strontium ruthenium silicide SrRuSi3 [No. 107], (100) slab, thickness t = 4.2 Å
functional: DFT (r2SCAN)
computed band gap Eg: 0.0 eV